First-principles data

With DFT (PBEsol), we obtain for a sheet of HfSSe an E_vac − E_CBM of 5.07 eV.